crystal & symmetry & case & functional & work function [eV] \\
\hline
Ti2InN & P63/mmc & (10-10) surface, ending in half a plane of N over Ti2In & r²SCAN & 4.22 \\